First-principles data

crystal; symmetry; system; theory; mean atomic volume [Å³ per atom]
CoPt3Al4; R3; at 4.5 gigapascals; r2SCAN; 13.6
Zr2Ti3MoC6; P4/mmm; -; HSE06; 11.0